First-principles data

Calculations on LaFeSi2(100) surface [Cmcm] (6.2 Å thick) with PBEsol yield a work function φ of 3.62 eV.
Calculations on a (001) film of Ag4Cu5 (about 12 Å thick ({531} on the underlying cubic axes), with Rh for the outermost Ag) with r2SCAN yield a work function φ of 4.47 eV.
With LDA, we obtain for the (11-20) surface of NiAg2Al5 [R3m] (7.1 Å film) (remark: doubtful: the cells may differ in a second way, such as a distortion that only some of them made, so their differences needn't come from the stated change) a work function φ of 4.15 eV.
Calculations on SnGe(0001) surface [P6_3/mmc] (21.2 Å thick hydrogen-passivated film) with LDA (remark: doubtful) yield a work function φ of 4.52 eV.
With HSE06, we obtain for a rubidium-on-potassium substitution in a sheet of KOsOCl4 (sublattice concentration 1/4) (remark: doubtful: this k-mesh is coarse for a metal) a work function φ of 7.26 eV.
Calculations on the (100) surface of Nb6MoCr [I4/mmm] (11.3 Å film) with optPBE-vdW yield a work function φ of 4.59 eV.
Calculations on Ta3W4Mo2(10-10) surface [P-3m1] (7.8 Å thick) with r2SCAN yield a work function φ of 4.06 eV.
With r2SCAN, we obtain for TaNbC2(101) surface [I4_1/amd] (8.0 Å thick) a work function φ of 3.55 eV.
With r²SCAN+SOC, we obtain for Mg3Y3Pd2Au(10-10) surface [P-62m] (19.3 Å thick) a work function φ of 3.16 eV.
With HSE06, we obtain for Sc5As4Se(010) surface [Immm] (5.4 Å thick) a work function φ of 3.46 eV.
With HSE06, we obtain for ScSnO2(11-20) surface [R-3m] (8.0 Å thick) (remark: doubtful) a work function φ of 3.38 eV.
With r²SCAN+rVV10, we obtain for Ti2Si(11-20) surface [P6_3/mmc] (8.8 Å thick) a work function φ of 4.39 eV.